Zn2W3O8 (P63mc) was studied in r2SCAN+U, where its lattice thermal conductivity along the a axis at 300 K from the Boltzmann transport equation with r2SCAN+U equals 14.49 W m-1 K-1, its r2SCAN+U phonon thermal conductivity in the b direction at 300 K from the Boltzmann transport equation equals 14.49 W m-1 K-1, its lattice thermal conductivity along the c axis at 300 K (BTE, r2SCAN+U) equals 6.93 W m-1 K-1, its r2SCAN+U Boltzmann-transport lattice thermal conductivity κl along the highest-κ direction at 300 K equals 14.49 W m-1 K-1, its phonon mean free path at 50% cumulative lattice thermal conductivity at 300 K (BTE, r2SCAN+U) equals 87.4 nm and its average lattice thermal conductivity of the isotopically pure crystal at 300 K (BTE, r2SCAN+U) equals 12.11 W m-1 K-1. Within r2SCAN+U+rVV10, BiCo4Cu3O12 (#204) (remark: without scattering by spins) is found to have a lattice thermal conductivity along the a axis at 300 K from the Boltzmann transport equation with r2SCAN+U of 8.49 W m-1 K-1, a r2SCAN+U phonon thermal conductivity in the b direction at 300 K from the Boltzmann transport equation of 8.49 W m-1 K-1, a lattice thermal conductivity along the c axis at 300 K (BTE, r2SCAN+U) of 8.49 W m-1 K-1, an average lattice thermal conductivity of the isotopically pure crystal at 300 K (BTE, r2SCAN+U) of 8.54 W m-1 K-1 and a r2SCAN+U Boltzmann-transport lattice thermal conductivity κl along the highest-κ direction at 300 K of 8.49 W m-1 K-1. Within r2SCAN+U, In2MoO6 (P42/mnm) is found to have a lattice thermal conductivity along the a axis at 300 K from the Boltzmann transport equation with r2SCAN+U of 8.56 W m-1 K-1, a r2SCAN+U phonon thermal conductivity in the b direction at 300 K from the Boltzmann transport equation of 8.56 W m-1 K-1, a lattice thermal conductivity along the c axis at 300 K (BTE, r2SCAN+U) of 8.43 W m-1 K-1, a r2SCAN+U Boltzmann-transport lattice thermal conductivity κl along the highest-κ direction at 300 K of 8.56 W m-1 K-1, a phonon mean free path at 50% cumulative lattice thermal conductivity at 300 K (BTE, r2SCAN+U) of 23.7 nm and an average lattice thermal conductivity of the isotopically pure crystal at 300 K (BTE, r2SCAN+U) of 8.59 W m-1 K-1. Within r2SCAN+U, MgMo2O4 (Fd-3m) (remark: without scattering by spins) is found to have a lattice thermal conductivity along the a axis at 300 K from the Boltzmann transport equation with r2SCAN+U of 30.70 W m-1 K-1, a r2SCAN+U phonon thermal conductivity in the b direction at 300 K from the Boltzmann transport equation of 30.70 W m-1 K-1, a lattice thermal conductivity along the c axis at 300 K (BTE, r2SCAN+U) of 30.70 W m-1 K-1, a r2SCAN+U Boltzmann-transport lattice thermal conductivity κl along the highest-κ direction at 300 K of 30.70 W m-1 K-1 and an average lattice thermal conductivity of the isotopically pure crystal at 300 K (BTE, r2SCAN+U) of 33.25 W m-1 K-1. Within r2SCAN+U, 9R-BaMnO3 (remark: without scattering by spins) is found to have a lattice thermal conductivity along the a axis at 300 K from the Boltzmann transport equation with r2SCAN+U of 5.92 W m-1 K-1, a r2SCAN+U phonon thermal conductivity in the b direction at 300 K from the Boltzmann transport equation of 5.92 W m-1 K-1, a lattice thermal conductivity along the c axis at 300 K (BTE, r2SCAN+U) of 7.12 W m-1 K-1, a r2SCAN+U Boltzmann-transport lattice thermal conductivity κl along the highest-κ direction at 300 K of 7.12 W m-1 K-1 and an average lattice thermal conductivity of the isotopically pure crystal at 300 K (BTE, r2SCAN+U) of 6.35 W m-1 K-1. Fe7O20P4 (#2) was studied in r2SCAN+U (remark: without scattering by spins), where its lattice thermal conductivity along the a axis at 300 K from the Boltzmann transport equation with r2SCAN+U equals 2.41 W m-1 K-1, its r2SCAN+U phonon thermal conductivity in the b direction at 300 K from the Boltzmann transport equation equals 2.42 W m-1 K-1, its lattice thermal conductivity along the c axis at 300 K (BTE, r2SCAN+U) equals 3.61 W m-1 K-1, its r2SCAN+U Boltzmann-transport lattice thermal conductivity κl along the highest-κ direction at 300 K equals 3.76 W m-1 K-1 and its average lattice thermal conductivity of the isotopically pure crystal at 300 K (BTE, r2SCAN+U) equals 2.97 W m-1 K-1. AlCl6Cr (#5) was studied in r2SCAN+U+rVV10 (remark: without scattering by spins), where its lattice thermal conductivity along the a axis at 300 K from the Boltzmann transport equation with r2SCAN+U equals 10.29 W m-1 K-1, its r2SCAN+U phonon thermal conductivity in the b direction at 300 K from the Boltzmann transport equation equals 10.15 W m-1 K-1, its average lattice thermal conductivity of the isotopically pure crystal at 300 K (BTE, r2SCAN+U) equals 7.37 W m-1 K-1 and its largest principal value of the r2SCAN+U+vdW lattice thermal conductivity tensor at 300 K equals 10.3 W m-1 K-1. AlCrO4Zn (#74) was studied in r2SCAN+U (remark: without scattering by spins), where its lattice thermal conductivity along the a axis at 300 K from the Boltzmann transport equation with r2SCAN+U equals 31.29 W m-1 K-1, its r2SCAN+U phonon thermal conductivity in the b direction at 300 K from the Boltzmann transport equation equals 35.14 W m-1 K-1, its lattice thermal conductivity along the c axis at 300 K (BTE, r2SCAN+U) equals 34.77 W m-1 K-1, its r2SCAN+U Boltzmann-transport lattice thermal conductivity κl along the highest-κ direction at 300 K equals 35.14 W m-1 K-1 and its average lattice thermal conductivity of the isotopically pure crystal at 300 K (BTE, r2SCAN+U) equals 34.86 W m-1 K-1. Within r2SCAN+U, Ca2O8V3 (#12) (remark: without scattering by spins) is found to have a lattice thermal conductivity along the a axis at 300 K from the Boltzmann transport equation with r2SCAN+U of 5.49 W m-1 K-1, a r2SCAN+U phonon thermal conductivity in the b direction at 300 K from the Boltzmann transport equation of 5.52 W m-1 K-1, a lattice thermal conductivity along the c axis at 300 K (BTE, r2SCAN+U) of 6.23 W m-1 K-1, a r2SCAN+U Boltzmann-transport lattice thermal conductivity κl along the highest-κ direction at 300 K of 6.37 W m-1 K-1 and an average lattice thermal conductivity of the isotopically pure crystal at 300 K (BTE, r2SCAN+U) of 5.80 W m-1 K-1. F4NiSn (#2) was studied in r2SCAN+U (remark: without scattering by spins), where its lattice thermal conductivity along the a axis at 300 K from the Boltzmann transport equation with r2SCAN+U equals 1.60 W m-1 K-1, its r2SCAN+U phonon thermal conductivity in the b direction at 300 K from the Boltzmann transport equation equals 1.52 W m-1 K-1, its lattice thermal conductivity along the c axis at 300 K (BTE, r2SCAN+U) equals 1.32 W m-1 K-1, its r2SCAN+U Boltzmann-transport lattice thermal conductivity κl along the highest-κ direction at 300 K equals 1.63 W m-1 K-1 and its average lattice thermal conductivity of the isotopically pure crystal at 300 K (BTE, r2SCAN+U) equals 1.44 W m-1 K-1. BaCoO2 (P3121) was studied in r2SCAN+U (remark: without scattering by spins), where its lattice thermal conductivity along the a axis at 300 K from the Boltzmann transport equation with r2SCAN+U equals 2.49 W m-1 K-1, its r2SCAN+U phonon thermal conductivity in the b direction at 300 K from the Boltzmann transport equation equals 2.49 W m-1 K-1, its lattice thermal conductivity along the c axis at 300 K (BTE, r2SCAN+U) equals 2.87 W m-1 K-1, its r2SCAN+U Boltzmann-transport lattice thermal conductivity κl along the highest-κ direction at 300 K equals 2.87 W m-1 K-1 and its average lattice thermal conductivity of the isotopically pure crystal at 300 K (BTE, r2SCAN+U) equals 2.62 W m-1 K-1. Within r2SCAN+U, FeMoO7V (#2) (remark: without scattering by spins) is found to have a lattice thermal conductivity along the a axis at 300 K from the Boltzmann transport equation with r2SCAN+U of 1.84 W m-1 K-1, a r2SCAN+U phonon thermal conductivity in the b direction at 300 K from the Boltzmann transport equation of 1.17 W m-1 K-1, a lattice thermal conductivity along the c axis at 300 K (BTE, r2SCAN+U) of 1.56 W m-1 K-1, a r2SCAN+U Boltzmann-transport lattice thermal conductivity κl along the highest-κ direction at 300 K of 1.99 W m-1 K-1 and an average lattice thermal conductivity of the isotopically pure crystal at 300 K (BTE, r2SCAN+U) of 1.53 W m-1 K-1. Within r2SCAN+U, BiNi2BP2O10 (P21/m) (remark: without scattering by spins) is found to have a lattice thermal conductivity along the a axis at 300 K from the Boltzmann transport equation with r2SCAN+U of 3.53 W m-1 K-1, a r2SCAN+U phonon thermal conductivity in the b direction at 300 K from the Boltzmann transport equation of 2.38 W m-1 K-1, a lattice thermal conductivity along the c axis at 300 K (BTE, r2SCAN+U) of 3.43 W m-1 K-1, a r2SCAN+U Boltzmann-transport lattice thermal conductivity κl along the highest-κ direction at 300 K of 3.65 W m-1 K-1 and an average lattice thermal conductivity of the isotopically pure crystal at 300 K (BTE, r2SCAN+U) of 3.15 W m-1 K-1. CrVO4-type O4PV (#63) was studied in r2SCAN+U (remark: without scattering by spins), where its lattice thermal conductivity along the a axis at 300 K from the Boltzmann transport equation with r2SCAN+U equals 25.70 W m-1 K-1, its r2SCAN+U phonon thermal conductivity in the b direction at 300 K from the Boltzmann transport equation equals 19.68 W m-1 K-1, its lattice thermal conductivity along the c axis at 300 K (BTE, r2SCAN+U) equals 18.22 W m-1 K-1, its r2SCAN+U Boltzmann-transport lattice thermal conductivity κl along the highest-κ direction at 300 K equals 25.70 W m-1 K-1 and its average lattice thermal conductivity of the isotopically pure crystal at 300 K (BTE, r2SCAN+U) equals 21.22 W m-1 K-1. Within r2SCAN+U, huntite-type B4Cr3NdO12 (remark: without scattering by spins) is found to have a lattice thermal conductivity along the a axis at 300 K from the Boltzmann transport equation with r2SCAN+U of 8.07 W m-1 K-1, a r2SCAN+U phonon thermal conductivity in the b direction at 300 K from the Boltzmann transport equation of 8.07 W m-1 K-1, a lattice thermal conductivity along the c axis at 300 K (BTE, r2SCAN+U) of 7.98 W m-1 K-1, a r2SCAN+U Boltzmann-transport lattice thermal conductivity κl along the highest-κ direction at 300 K of 8.07 W m-1 K-1 and an average lattice thermal conductivity of the isotopically pure crystal at 300 K (BTE, r2SCAN+U) of 8.16 W m-1 K-1. Within r2SCAN+U, Ba3Fe2O6 (#139) (remark: without scattering by spins) is found to have a lattice thermal conductivity along the a axis at 300 K from the Boltzmann transport equation with r2SCAN+U of 5.69 W m-1 K-1, a r2SCAN+U phonon thermal conductivity in the b direction at 300 K from the Boltzmann transport equation of 5.69 W m-1 K-1, a lattice thermal conductivity along the c axis at 300 K (BTE, r2SCAN+U) of 3.92 W m-1 K-1, a r2SCAN+U Boltzmann-transport lattice thermal conductivity κl along the highest-κ direction at 300 K of 5.69 W m-1 K-1 and an average lattice thermal conductivity of the isotopically pure crystal at 300 K (BTE, r2SCAN+U) of 5.11 W m-1 K-1. TiSn2O6 (P42/mnm) was studied in r2SCAN+U+rVV10, where its lattice thermal conductivity along the a axis at 300 K from the Boltzmann transport equation with r2SCAN+U equals 20.81 W m-1 K-1, its r2SCAN+U phonon thermal conductivity in the b direction at 300 K from the Boltzmann transport equation equals 20.81 W m-1 K-1, its lattice thermal conductivity along the c axis at 300 K (BTE, r2SCAN+U) equals 24.90 W m-1 K-1, its 4-phonon to total scattering rate ratio τ_4ph⁻¹/τ_tot⁻¹ for heat-carrying modes (phonon BTE, r2SCAN+U, 300 K) equals 3.4 %, its phonon mean free path at 50% cumulative lattice thermal conductivity at 300 K (BTE, r2SCAN+U) equals 73.5 nm and its average lattice thermal conductivity of the isotopically pure crystal at 300 K (BTE, r2SCAN+U) equals 22.80 W m-1 K-1. Within r2SCAN+U, MoO7P2 (#5) (remark: without scattering by spins) is found to have a lattice thermal conductivity along the a axis at 300 K from the Boltzmann transport equation with r2SCAN+U of 10.23 W m-1 K-1, a r2SCAN+U phonon thermal conductivity in the b direction at 300 K from the Boltzmann transport equation of 4.43 W m-1 K-1, a lattice thermal conductivity along the c axis at 300 K (BTE, r2SCAN+U) of 9.64 W m-1 K-1, a r2SCAN+U Boltzmann-transport lattice thermal conductivity κl along the highest-κ direction at 300 K of 11.13 W m-1 K-1 and an average lattice thermal conductivity of the isotopically pure crystal at 300 K (BTE, r2SCAN+U) of 7.95 W m-1 K-1. Within r2SCAN+U, Mg2MnNb2O8 (#15) (remark: without scattering by spins) is found to have a lattice thermal conductivity along the a axis at 300 K from the Boltzmann transport equation with r2SCAN+U of 4.10 W m-1 K-1, a r2SCAN+U phonon thermal conductivity in the b direction at 300 K from the Boltzmann transport equation of 4.31 W m-1 K-1, a lattice thermal conductivity along the c axis at 300 K (BTE, r2SCAN+U) of 6.09 W m-1 K-1, a r2SCAN+U Boltzmann-transport lattice thermal conductivity κl along the highest-κ direction at 300 K of 6.16 W m-1 K-1 and an average lattice thermal conductivity of the isotopically pure crystal at 300 K (BTE, r2SCAN+U) of 4.84 W m-1 K-1. NiGeO3 (R3c) was studied in r2SCAN+U (remark: without scattering by spins), where its lattice thermal conductivity along the a axis at 300 K from the Boltzmann transport equation with r2SCAN+U equals 16.81 W m-1 K-1, its r2SCAN+U phonon thermal conductivity in the b direction at 300 K from the Boltzmann transport equation equals 16.81 W m-1 K-1, its lattice thermal conductivity along the c axis at 300 K (BTE, r2SCAN+U) equals 19.73 W m-1 K-1, its r2SCAN+U Boltzmann-transport lattice thermal conductivity κl along the highest-κ direction at 300 K equals 19.73 W m-1 K-1 and its average lattice thermal conductivity of the isotopically pure crystal at 300 K (BTE, r2SCAN+U) equals 18.19 W m-1 K-1. AgMnO2 (#12) was studied in r2SCAN+U (remark: without scattering by spins), where its lattice thermal conductivity along the a axis at 300 K from the Boltzmann transport equation with r2SCAN+U equals 9.09 W m-1 K-1, its r2SCAN+U phonon thermal conductivity in the b direction at 300 K from the Boltzmann transport equation equals 33.12 W m-1 K-1, its lattice thermal conductivity along the c axis at 300 K (BTE, r2SCAN+U) equals 26.58 W m-1 K-1, its r2SCAN+U Boltzmann-transport lattice thermal conductivity κl along the highest-κ direction at 300 K equals 33.12 W m-1 K-1 and its average lattice thermal conductivity of the isotopically pure crystal at 300 K (BTE, r2SCAN+U) equals 23.31 W m-1 K-1. CdCu3O4 (#223) was studied in r2SCAN+U (remark: without scattering by spins), where its lattice thermal conductivity along the a axis at 300 K from the Boltzmann transport equation with r2SCAN+U equals 8.17 W m-1 K-1, its r2SCAN+U phonon thermal conductivity in the b direction at 300 K from the Boltzmann transport equation equals 8.17 W m-1 K-1, its lattice thermal conductivity along the c axis at 300 K (BTE, r2SCAN+U) equals 8.17 W m-1 K-1, its r2SCAN+U Boltzmann-transport lattice thermal conductivity κl along the highest-κ direction at 300 K equals 8.17 W m-1 K-1 and its average lattice thermal conductivity of the isotopically pure crystal at 300 K (BTE, r2SCAN+U) equals 8.26 W m-1 K-1. Within r2SCAN+U, Au2CaO4 (#88) is found to have a lattice thermal conductivity along the a axis at 300 K from the Boltzmann transport equation with r2SCAN+U of 10.98 W m-1 K-1, a r2SCAN+U phonon thermal conductivity in the b direction at 300 K from the Boltzmann transport equation of 10.98 W m-1 K-1, a lattice thermal conductivity along the c axis at 300 K (BTE, r2SCAN+U) of 11.99 W m-1 K-1, a r2SCAN+U Boltzmann-transport lattice thermal conductivity κl along the highest-κ direction at 300 K of 11.99 W m-1 K-1, a phonon mean free path at 50% cumulative lattice thermal conductivity at 300 K (BTE, r2SCAN+U) of 70.4 nm and an average lattice thermal conductivity of the isotopically pure crystal at 300 K (BTE, r2SCAN+U) of 11.35 W m-1 K-1. FeO6V2 (#15) was studied in r2SCAN+U (remark: without scattering by spins), where its lattice thermal conductivity along the a axis at 300 K from the Boltzmann transport equation with r2SCAN+U equals 2.18 W m-1 K-1, its r2SCAN+U phonon thermal conductivity in the b direction at 300 K from the Boltzmann transport equation equals 1.98 W m-1 K-1, its lattice thermal conductivity along the c axis at 300 K (BTE, r2SCAN+U) equals 3.16 W m-1 K-1, its r2SCAN+U Boltzmann-transport lattice thermal conductivity κl along the highest-κ direction at 300 K equals 3.17 W m-1 K-1 and its average lattice thermal conductivity of the isotopically pure crystal at 300 K (BTE, r2SCAN+U) equals 2.37 W m-1 K-1.